According to PBE+D3(BJ), a neutral selenium-site vacancy (VSe) (site 4 of 8) in triclinic MoTa₃Se₈ (P1) (supercell size: 24 atoms, reference: pure elements) has a defect formation energy of 2.70 eV.

According to DFT-PBEsol, a neutral N vacancy (next to 2 Al and 4 Sc) in Sc4AlN5 (C2/m) (30-atom cell, from the pure elements) has a defect formation energy of 3.25 eV.

According to DFT-PBEsol, a neutral Ir vacancy in IrO2 (P42/mnm) (24-atom cell, Ir-rich) (remark: doubtful: it includes the strain energy of another functional's geometry) has a defect formation energy of 3.06 eV.

At the DFT-PBE level, a neutral tellurium-site vacancy (VTe) (site 6 of 6) in a sheet of InScSb₂Te₆ (supercell size: 20 atoms, reference: pure elements) (remark: doubtful: it includes the strain energy of another functional's geometry) shows a defect formation energy of 1.10 eV.

According to BLYP, a neutral carbon-site vacancy (VC) (site 3 of 5) in trigonal SnSi₄C₅ (P3m1) (supercell size: 30 atoms, reference: pure elements) (remark: doubtful: it includes the strain energy of another functional's geometry) has a defect formation energy of -0.03 eV.

At the PET-OMat-S+D3(BJ) (machine-learned potential) level, the neutral phosphorus self-interstitial (Pᵢ) in orthorhombic Ga₂Al₂PSb₃ (Amm2) (supercell size: 32 atoms, reference: pure elements) shows a defect formation energy of 1.39 eV.

At the PET-OMat-S (machine-learned potential) level, a neutral zinc-site vacancy (VZn) in hexagonal ZnSe (36-atom supercell at +2% equibiaxial strain parallel to (0001), Se-rich growth conditions) shows a defect formation energy of 1.61 eV.

According to DFT-PBEsol, a neutral S vacancy in Al2S3 (R-3c) (30-atom cell, Al-rich) has a defect formation energy of 2.00 eV.

At the DFT (LDA) level, a neutral phosphorus-site vacancy (VP) in orthorhombic BP (Imm2) (32-atom supercell at -1.2% equibiaxial strain parallel to (110), P-rich growth conditions) (remark: doubtful: it includes the strain energy of another functional's geometry) shows a defect formation energy of 6.04 eV.

According to DFT-PBE, a neutral sulfur-site vacancy (VS) (site 4 of 4) in orthorhombic W₃TaS₈ (Pmm2) (supercell size: 24 atoms, reference: pure elements) (remark: doubtful: it includes the strain energy of another functional's geometry) has a defect formation energy of 3.09 eV.

At the vdW-DF-C09 level, neutral germanium on the nickel site (GeNi) in rhombohedral NiRuGe₄ (R-3m) (supercell size: 24 atoms, reference: pure elements) (remark: doubtful: it includes the strain energy of another functional's geometry) shows a defect formation energy of 1.58 eV.

According to DFT-PBE, neutral aluminum on the arsenic site (AlAs) (next to 1 Al and 3 In) in rhombohedral AlIn₃P₂As₂ (R3m) (supercell size: 32 atoms, reference: pure elements) (remark: doubtful) has a defect formation energy of 2.27 eV.

According to DFT-PBE, a neutral N vacancy (next to 2 Ti and 4 Zr) in ZrTiN2 (P4/mmm) (32-atom cell, from the pure elements) (remark: doubtful: it includes the strain energy of another functional's geometry) has a defect formation energy of 3.10 eV.

According to DFT-PBEsol, neutral indium on the nitrogen site (InN) (site 2 of 4) in monoclinic In₂Sc₅N₇ (C2/m) (supercell size: 28 atoms, reference: pure elements) has a defect formation energy of 9.82 eV.

At the MACE-MPA-0+D3(BJ) (machine-learned potential) level, a neutral gallium-site vacancy (VGa) (site 4 of 5) in monoclinic Ga₅PAs₄ (Cm) (supercell size: 30 atoms, reference: pure elements) shows a defect formation energy of 2.76 eV.

At the DFT-PBE level, a neutral selenium-site vacancy (VSe) in orthorhombic GaCuSSe (I2₁2₁2₁) (supercell size: 32 atoms, reference: pure elements) shows a defect formation energy of 2.30 eV.

At the DFT-PBEsol level, neutral gallium on the aluminum site (GaAl) in tetragonal Al₂GaInSb₄ (I-42m) (supercell size: 32 atoms, reference: pure elements) shows a defect formation energy of 0.02 eV.

According to PBE+D3(BJ), a neutral arsenic-site vacancy (VAs) (site 2 of 3) in trigonal In₄PAs₃ (P3m1) (supercell size: 32 atoms, reference: pure elements) (remark: doubtful: it includes the strain energy of another functional's geometry) has a defect formation energy of 2.49 eV.

At the rev-vdW-DF2 level, a neutral hafnium-site vacancy (VHf) (site 3 of 3) in rhombohedral TiHf₃C₂N₂ (R3m) (supercell size: 32 atoms, reference: pure elements) (remark: doubtful: it includes the strain energy of another functional's geometry) shows a defect formation energy of 5.74 eV.

At the SevenNet-0 (machine-learned potential) level, neutral platinum on the selenium site (PtSe) (site 2 of 2) in trigonal Pt₃S₂Se₄ (P-3m1) (supercell size: 36 atoms, reference: pure elements) (remark: doubtful: it includes the strain energy of another functional's geometry) shows a defect formation energy of 0.74 eV.

According to DFT-PBE, neutral magnesium on the indium site (MgIn) (next to 8 In, 3 La and 1 Mg) in trigonal In₉MgLa₂ (P-3m1) (supercell size: 36 atoms, reference: pure elements) has a defect formation energy of 0.19 eV.

At the PET-MAD-S 1.6 (machine-learned potential) level, a neutral aluminum-site vacancy (VAl) (next to 2 Ag and 10 Al) in orthorhombic Al₃Ag (Cmmm) (32-atom supercell, Ag-rich conditions) shows a defect formation energy of 0.71 eV.

At the AM05 level, a neutral N-on-C antisite in Hf4CN3 (Pm-3m) (32-atom cell, from the pure elements) (remark: doubtful: it includes the strain energy of another functional's geometry) shows a defect formation energy of -1.68 eV.

According to DFT-PBEsol, a neutral Nb vacancy in Nb (Im-3m) (32-atom cell, from the pure elements) (remark: doubtful: it includes the strain energy of another functional's geometry) has a defect formation energy of 2.90 eV. Measurements on Nb (bcc, Im-3m) find a vacancy formation energy of 2.6 eV (positron annihilation).

According to DFT-PBEsol, a neutral tantalum-site vacancy (VTa) (site 1 of 2) in orthorhombic NbTa₃C₄ (Cmmm) (supercell size: 32 atoms, reference: pure elements) (remark: doubtful: it includes the strain energy of another functional's geometry) has a defect formation energy of 4.90 eV.

According to DFT-PBE, a neutral gallium-site vacancy (VGa) in chalcopyrite GaCuSe₂ (supercell size: 32 atoms, reference: pure elements) has a defect formation energy of 2.26 eV.

According to DFT-PBE, a neutral Te vacancy in Sn3STe2 (P-3m1) (24-atom cell, from the pure elements) (remark: doubtful) has a defect formation energy of 1.71 eV.

According to DFT-PBEsol, neutral zinc on the silicon site (ZnSi) in chalcopyrite ZnSiAs₂ (32-atom supercell, -1% in-plane biaxial strain, (001)-oriented in the ordered crystal's frame, pure-element reservoirs) has a defect formation energy of 0.91 eV.

At the PET-OMat-S (machine-learned potential) level, neutral gallium on the phosphorus site (GaP) in GaP (32-atom supercell, P-rich conditions) shows a defect formation energy of 3.35 eV.

At the r²SCAN+rVV10 level, a neutral cadmium-site vacancy (VCd) in hexagonal CdH₂O₂ (supercell size: 30 atoms, reference: pure elements) shows a defect formation energy of 6.25 eV.

According to DFT-PBE, a neutral silicon-site vacancy (VSi) (site 1 of 2) in orthorhombic Na₂Si₂Se₅ (Cmcm) (supercell size: 36 atoms, reference: pure elements) (remark: doubtful: it includes the strain energy of another functional's geometry) has a defect formation energy of 3.01 eV.

At the PBE+D3(BJ) level, a neutral germanium-site vacancy (VGe) in rhombohedral Sn₂CGe (R3m) (supercell size: 28 atoms, reference: pure elements) (remark: doubtful: it includes the strain energy of another functional's geometry) shows a defect formation energy of -1.08 eV.